Simulation summary

tetragonal AgCe₂LiO₂Te₂ in P4̄m2 by r2SCAN -> spontaneous magnetization 0.14 T
triclinic CeN₃H₉Cl₃ in P1̄ by r2SCAN+rVV10 -> spontaneous magnetization 0.055 T
V3Mn2Al3 in Immm by r2SCAN -> spontaneous magnetization 0.42 T, spin polarization P at the Fermi energy 5 %
filled skutterudite Fe₄YbP₁₂ by r2SCAN -> spontaneous magnetization 0.081 T, spin polarization P at the Fermi energy -73 %